Y2CO (I41/amd), (100) surface by DFT (r2SCAN) => E_vac − EF 2.66 eV
cubic HfZn (Pm-3m), (221) face by DFT (PBEsol) => E_vac − EF 4.01 eV
SrNd2Os3Si9 (Fmm2), (310) surface by DFT (r2SCAN) => E_vac − EF 4.04 eV
TaS (P-6m2), (0001) surface by DFT (r2SCAN) => E_vac − EF 5.16 eV